Simulation summary

We ran r2SCAN+rVV10 on Y$_{4}$ZrN$_{5}$ (001) (I4/m, No. 87) and found that its electron work function is 1.88 eV.